First-principles data

amorphous InGaZnO_x (In/Ga/Zn molar ratio 10/1/1), O atom (bonded to 3 In and 1 Zn; 3.04 Å from the defect) at interstitial H (charge -1; as H on metal; nearest metals In at 1.7 Å, In at 2.2 Å, Zn at 2.3 Å, Zn at 3.4 Å and In at 3.5 Å) / r2SCAN (remark: not checked against measurements; a learned potential made the glass; usually not the lowest form at this charge; includes a lasting rearrangement of the glass; without the cell's charged background, about 0.2 eV higher per unit of positive charge; with the core hole its sign may differ) / initial-state contribution to the O 1s binding energy shift from the average over O atoms in the defect-free film 0.75 eV / initial-state oxygen 1s core-electron binding energy minus that of the same atom without the defect 0.22 eV
low-density amorphous InGaZnO4 (5.53 g/cm³), In atom (neighbours O at 2.05, 2.07, 2.18, 2.19 and 2.23 Å; nearest metal In at 3.14 Å; 2.35 Å from the defect) at an O vacancy (charge +2; the missing O was bonded to 3 In; nearest metals In at 2.3 Å, In at 2.4 Å, In at 3.0 Å, Ga at 3.5 Å and In at 3.6 Å) / r2SCAN ΔSCF (remark: not checked against measurements; a learned potential made the glass; includes a lasting rearrangement of the glass; without the cell's charged background, about 0.2 eV higher per unit of positive charge) / In 3d chemical shift in binding energy, referenced to the average of all In sites in the defect-free film 0.12 eV
orthorhombic intermetallic RbHg2 (Imma), structure optimized with r2SCAN, axes chosen so that c > b > a / HSE06 / ballistic-limit conductance per cross-sectional area, current crossing the (111) plane 0.357 ×10¹⁵ S/m²
amorphous InGaZnO_x (In/Ga/Zn molar ratio 2/1/1), In atom (with a share of the trapped electrons; neighbours O at 2.10, 2.14 and 2.26 Å; nearest metal Zn at 2.76 Å; 4.51 Å from the defect) at an O vacancy holding one H (charge -1; as H on metal; the missing O was bonded to 2 Ga and 1 Zn; nearest metals Ga at 1.7 Å, Ga at 1.9 Å, Zn at 2.4 Å, Ga at 2.6 Å and Ga at 3.7 Å) / r2SCAN (remark: such values missed their lab check, which had only other elements; a learned potential made the glass; the structure isn't a minimum in HSE06; metals trap two of the electrons, and in HSE06 such forms are almost never as stable as charge +1) / ¹¹⁵In quadrupolar coupling constant C_Q -323 MHz / quadrupolar asymmetry parameter η_Q 0.57
gas-phase reaction Be(NEtMe)2 → Be(NEtMe) + NEtMe / a collision-limit estimate on PBE0-D3(BJ) (remark: not checked against measurements) / log10 of an upper bound on the high-pressure rate constant in s⁻¹ at 200 °C -25.3 / log10 of an upper bound on the high-pressure rate constant in s⁻¹ at 300 °C -17.3 / log10 of an upper bound on the high-pressure rate constant in s⁻¹ at 400 °C -11.8
HfCl4/Ge(111)-(2×2) adatom/rest-atom reconstruction (bare), associative (non-dissociative) adsorption at 0.60 nm⁻² / r2SCAN+rVV10 / energy cost of deforming the surface to its adsorbed geometry 0.09 eV / distortion energy of the adsorbate, E_dist,ads 0.40 eV / interaction energy (E_int) of the distorted fragments, adsorbate and surface -1.49 eV / nonlocal dispersion component of E_ads -0.39 eV / change in zero-point energy upon adsorption 0.01 eV / highest harmonic wavenumber of the adsorbate 361 cm-1
clean Mo(110) surface, reaction [C8H17S]* + MoCl5 → Cl* + [C8H17S]MoCl4* at a full inhibitor layer of 1-octanethiol (bound by OctSH → C8H17S* + ½ H2; 5.9 per nm²), less one molecule per cell,, in-plane cell area 1.54 nm² / optB88-vdW//r2SCAN+rVV10 (remark: not checked against measurements; the reference layer relaxed to a lower form; the top may be a constrained point on the way into the layer) / energy of the transition state with respect to the separated reactants -0.32 eV
AlAs (F-43m), intrinsic stacking fault on (111), under 3% compressive strain along the plane's normal, counting the work against that constant stress / PBEsol on r2SCAN geometries (remark: not checked against measurements) / fault energy per unit area 29.4 mJ/m²
gas-phase dissociation SnCl(OEt) → Sn(OEt) + Cl / r2SCAN-D4//ωB97X-D3(BJ) (remark: not checked against measurements) / bond dissociation energy at 0 K 4.21 eV
W (Im-3m), Co on W's site at the 1/2⟨111⟩ screw dislocation, Burgers vector 1/2⟨111⟩, line along ⟨111⟩, one defect per 8.2 Å of line / PBEsol (remark: the same calculation in r2SCAN missed its lab check) / binding energy to the dislocation (positive = attractive) 0.89 eV
reaction N2H4* → 2 NH2* on Ru(0001) precovered with 0.6 cymene per nm², 1.59 nm² cell, cymene: p-cymene / RPBE//rev-vdW-DF2 / activation energy from the adsorbed reactant 0.32 eV / reverse activation barrier from the separately adsorbed products 2.05 eV
Ru on Mo's site in amorphous Mo2C, mean over sites / RPBE on r2SCAN geometries (remark: not checked against measurements; a learned potential made the glass; some hops differ from the host atom's; sites were chosen for an easy hop of the host's atom) / vacancy binding energy, E_b, with a neighbouring Mo vacancy (positive if attractive) 0.14 eV / ΔE_a vs Mo self-diffusion, vacancy hop (barrier difference − binding) -0.14 eV
MgO (Fm-3m), C on O's site, charge +4, C relaxed off the site, like an interstitial beside a vacancy, no free-carrier scattering, 1e20 defects/cm³ / r2SCAN + T-matrix and Boltzmann transport (remark: this method missed its lab check on dopants that give free carriers; the defect's scattering is probably a little low) / ⟨τ_ph-def⁻¹⟩ at 2 THz 12 ns⁻¹ / ⟨τ_ph-def⁻¹⟩ at 3 THz 52 ns⁻¹ / ⟨τ_ph-def⁻¹⟩ at 4 THz 160 ns⁻¹ / ⟨τ_ph-def⁻¹⟩ at 6 THz 250 ns⁻¹ / ⟨τ_ph-def⁻¹⟩ at 8 THz 320 ns⁻¹ / ⟨τ_ph-def⁻¹⟩ at 12 THz 330 ns⁻¹
single Li atom on a pristine graphene monolayer without a substrate, adatom at its adsorption site, supercell with 72 sheet atoms / r2SCAN+rVV10 / WF, atom side 2.90 eV
subsurface interstitial H under the Cu(111) surface, the most weakly bound atom of an adsorbed layer of 15.8 H atoms/nm² (8 per cell), with the others left on the surface, most stable site 2.15 to 4.3 Å deep / rev-vdW-DF2 / maximum displacement of a substrate atom due to all H atoms in the supercell 0.23 Å / host-lattice strain energy per cell due to all H atoms 0.31 eV
Hf(N(CH3)2)(NH)* → Hf(NH)* + N(CH3)2* over the Hf/N-terminated HfN (100) surface / RPBE//rev-vdW-DF2 (remark: the program warned about an electronic state) / activation energy from the adsorbed reactant 1.31 eV